ordered W0.5Mo0.5Pt [Pmm2, #25] was studied in r²SCAN+SOC, where its calculated band gap equals 0.00 eV.
Li2MnN2 [P-3m1] (+0.75% uniaxial strain along [1-100]) was studied in optB86b-vdW+U, where its calculated band gap equals 0.75 eV.
Within DFT (r2SCAN), Al6TaTi [Cmmm, #65] ((001) in-plane biaxial strain of +3%) is found to have a calculated band gap of 0.00 eV.
ordered GaP0.75As0.25 [Cm, #8] (uniaxial strain ∥ [010]: +3%) was studied in HSE06@PBE, where its calculated band gap equals 1.69 eV. Measurements on GaP0.75As0.25 (alloy, F-43m) find a band gap of 2.12 eV (300 K, indirect, single-crystal epitaxial film, optical measurement).
BInN2 [P3m1, #156] was studied in hybrid DFT (HSE06), where its calculated band gap equals 0.87 eV.
brannerite-type CuV2O6 [C2/m] was studied in DFT-PBE (remark: doubtful), where its calculated band gap equals 0.00 eV.
strontium magnesium tetrafluoride (SrMgF4) [Pmn21, #31] was studied in WC, where its calculated band gap equals 5.94 eV.
Within optB88-vdW, α-SnO [P4/nmm] is found to have a calculated band gap of 0.69 eV. In experiments on SnO (P4/nmm), the band gap is 0.7 eV (indirect, approximate).
NbO6Pb2Ti [P4/mmm, #123] was studied in WC, where its calculated band gap equals 0.00 eV.
ordered Sn0.25Si0.75 [P-4m2, #115] was studied in HSE06@PBE, where its calculated band gap equals 0.73 eV.
Within GLLB-SC, O6Pb2SnTi [P4mm, #99] (uniaxial strain ∥ [100]: -3%) is found to have a calculated band gap of 3.71 eV.
Al5Mo3 [P4/mmm, #123] was studied in LAK, where its calculated band gap equals 0.00 eV.